First-principles data

cluster of 4 molybdenum atoms on the bare La2O3(0001) surface, hexagonal polymorph, lowest flat-lying form by r2SCAN+rVV10 (remark: the flat form isn't level) => smallest Mo-Mo separation within the cluster 2.25 Å, shortest adsorbate–O(surface) distance 2.02 Å, sum of the Bader charges of the cluster atoms 0.33 e, net spin magnetization of the cluster by Hirshfeld partitioning 0.0 Bohr magnetons, adhesion energy of the cluster to the support, without cluster relaxation energy (positive = attractive) 5.36 eV